{"compound": "monoclinic ZrO2", "space_group": "P21/c", "system": "Ti on Zr's site, charge +2, spin 1, about C1 symmetry, nucleus: Zr with 7 O at 2.02 to 2.33 Å, 2.33 Å from the atom with the most spin", "method": "DD-PBE0 on HSE06 geometries", "remark": "not checked against measurements; a lower, rearranged state exists", "quadrupole coupling eQVzz/h of ⁹¹Zr [MHz]": 29.9}
{"compound": "HfZrO4", "space_group": "No. 7", "system": "O vacancy next to a substitutional F impurity at the O site (V_O–F_O), polar orthorhombic phase, Hf and Zr in alternate (001) planes, charge 0, spin 1/2, on the O site with 2 Hf and 1 Zr at a mean 2.11 Å and the O site with 2 Hf and 2 Zr at a mean 2.19 Å, about C1 symmetry, nucleus: Zr with 6 O at 2.07 to 2.25 Å, with the most spin", "method": "DD-PBE0 on HSE06 geometries", "remark": "not checked against measurements", "quadrupole coupling eQVzz/h of ⁹¹Zr [MHz]": -24.5}
{"compound": "alpha-quartz SiO2", "system": "substitutional Zr impurity at the Si site (Zr_Si), charge -1, spin 1/2, about C2 symmetry, nucleus: Zr with 4 O at 2.00 to 2.02 Å, part of the defect and with the most spin", "method": "r2SCAN on HSE06 geometries", "remark": "not checked against measurements; a lower, rearranged state exists", "quadrupole coupling eQVzz/h of ⁹¹Zr [MHz]": -60.8}
{"compound": "ZrSiO4", "space_group": "No. 141", "system": "O vacancy (V_O), charge -1, spin 1/2, about Cs symmetry, nucleus: Zr with 7 O at 2.21 to 2.37 Å, with the most spin", "method": "DFT-HSE06", "remark": "not checked against measurements", "quadrupole coupling eQVzz/h of ⁹¹Zr [MHz]": 41.7, "field-gradient asymmetry η": 0.71}